Compound	Space group	Theory	Remark	Top optical phonon [cm-1]
Ag7Al	I4/mmm	PBEsol	without LO-TO splitting	207
Ag<sub>2</sub>F<sub>5</sub>H<sub>2</sub>	Immm	SevenNet-0 (machine-learned potential)	without LO-TO splitting	1649
Pd-Ag-Zn-In compound PdAgZnIn	F-43m	GAM	without LO-TO splitting	165
PdNiF2	R-3m	PBEsol	without LO-TO splitting	369
GaAl<sub>4</sub>As<sub>5</sub> (gallium aluminum arsenide)	I-4m2	PET-OMAD-S (machine-learned potential)	without LO-TO splitting	385
Sc<sub>2</sub>SnO<sub>2</sub> (scandium tin oxide)	I4/mmm	LDA	without LO-TO splitting	645
Pt-Pd-Au compound PtPd<sub>2</sub>Au	C2/m	PET-OMat-S (machine-learned potential)	without LO-TO splitting	191
Mg-Sc-Sn compound Mg<sub>2</sub>ScSn<sub>3</sub>	Cmmm	PET-OMat-S (machine-learned potential)	without LO-TO splitting	203
Nb-Rh compound NbRh<sub>5</sub>	Cmmm	PET-OMAD-S (machine-learned potential)	without LO-TO splitting	241
Sc-Pd-Au compound ScPd<sub>3</sub>Au<sub>3</sub>	R-3	PET-MAD-S 1.6 (machine-learned potential)	without LO-TO splitting	205
Sc-Au-Ag-Ga compound ScAuAgGa	F-43m	PBEsol	without LO-TO splitting	213
Ir-Pt-Ni-Al compound IrPtNi<sub>3</sub>Al<sub>5</sub>	P4mm	PBEsol	without LO-TO splitting	403
Zr-Co-Pd-Al compound Zr<sub>3</sub>Co<sub>2</sub>PdAl<sub>3</sub>	P-62m	MACE-MPA-0 (machine-learned potential)	without LO-TO splitting	314
Y-Co-Sn compound YCo<sub>4</sub>Sn<sub>6</sub>	I-42m	PBEsol	without LO-TO splitting	273
Ag2SiSe3	Cmc21	SevenNet-l3i5 (machine-learned potential)	without LO-TO splitting	437
VPdAu	I4mm	PBEsol	without LO-TO splitting	269